| Compound | System | Theory | Remark | Result |
|---|---|---|---|---|
| (101) face of α-cristobalite (SiO2) bearing 4.9 single silanols (≡Si–OH) per square nanometre | reaction O-AsCl2* + H2O → O-AsCl(OH)* + HCl (co-reactant's ligand exchange; following O-H* + AsCl3 → O-AsCl2* + HCl; the grafted As is bonded to one O of the surface), 1.63 nm² supercell | transition-state theory on HSE06-D3(BJ)//r2SCAN+rVV10 with a CCSD(T) cluster correction | r2SCAN+rVV10 missed its lab check on barriers; a higher saddle may lie on the way | base-10 log of the elementary-step rate constant, in s⁻¹, from the adsorbed initial state at 300 °C 2.6; base-10 log of the elementary-step rate constant, in s⁻¹, from the adsorbed initial state at 400 °C 4.0 |
| 2×1-reconstructed Si(100) surface with each dimer atom capped by a single hydrogen atom | reaction Si-H* + Sn(iPr)(NMe2)3 → Si-Sn(iPr)(NMe2)2* + HNMe2 (ligand exchange on a hydrogen-ended surface), 1.18 nm² supercell | transition-state theory on rev-vdW-DF2//r2SCAN+rVV10 | not checked against measurements | base-10 log of the elementary-step rate constant, in s⁻¹, from the adsorbed initial state at 100 °C 9.0; base-10 log of the elementary-step rate constant, in s⁻¹, from the adsorbed initial state at 200 °C 9.8; base-10 log of the elementary-step rate constant, in s⁻¹, from the adsorbed initial state at 300 °C 10.3; base-10 log of the elementary-step rate constant, in s⁻¹, from the adsorbed initial state at 400 °C 10.6 |
| Ge(001)-(2×1) with all other surface sites capped by H | reaction SiCl3* + H* → SiCl2* + HCl(g) (elimination from an adsorbed fragment; the group's Cl leaves with the other site's H, and its Si atom bonds to that site) at neighbouring atoms of two dimers in one row (Ge-SiCl3 and Ge-H), 2.56 nm² surface cell | transition-state theory on HSE06-D3(BJ)//r2SCAN+rVV10 with a ωB97M-V cluster correction | not checked against measurements | lg(k/s⁻¹) at 300 °C -14.4; lg(k/s⁻¹) at 400 °C -10.2; lg(k/s⁻¹) at 500 °C -7.1 |
| OH-terminated α-Al2O3(0001) with a bridging-OH coverage of 15.3 per nm² | reaction O-Al(OiPr)2* + H2O → O-Al(OH)(OiPr)* + iPrOH (co-reactant's ligand exchange; following O-H* + Al(OiPr)3 → O-Al(OiPr)2* + iPrOH; the grafted Al is bonded to one O and two OH of the surface), 1.37 nm² surface cell | transition-state theory on rev-vdW-DF2//r2SCAN+rVV10 | r2SCAN+rVV10 missed its lab check on barriers; the products lie above the transition state | log10[k(400 °C)/s⁻¹], starting from the adsorbed state 10.6 |
| a-Si3N4 surface model with 4.3 NH2 sites and 4.3 NH sites per nm² | etch step (*N)2SiF2 + HF(g) + H2O(g) → (*N)SiF3 + *NH + H2O(g) (HF breaking the Si-N back bond, with H2O as the proton's relay; once the site has reacted with 1 HF), site: Si, initial bonds: F 1.59 Å, F 1.61 Å, N 1.73 Å, N 1.75 Å, bond broken: 1.73 Å, cell area: 1.16 nm² | transition-state theory on HSE06-D3(BJ)//r2SCAN+rVV10 | r2SCAN+rVV10 missed its lab check on barriers; a proton is already shared or passed in the adsorbed state; its edge-sharing tetrahedra may be unusually reactive; one patch of a glass that a learned potential made; one site of one small amorphous model; the surface is metastable, as it has a lower form | log base 10 of the per-second reaction rate constant of the adsorbed species at 25 °C -14.8; log base 10 of the per-second reaction rate constant of the adsorbed species at 250 °C -3.4; log base 10 of the per-second reaction rate constant of the adsorbed species at 600 °C 2.7 |